* beta-Si₃N₄, interstitial Ta (Taᵢ), charge +3, spin 1, about S6 symmetry, nucleus: N with 3 Si at 1.78 to 1.80 Å and 1 Ta at 2.34 Å, 2.34 Å from the atom with the most spin, mean of 6 alike: r²SCAN on HSE06 geometries CQ(¹⁴N) -0.90 MHz, spin-up minus spin-down electron count in the atom's Voronoi cell 0.029 electrons